Pd3InAs3 [Pm] by r²SCAN+rVV10 -> calculated bandgap energy 0.00 eV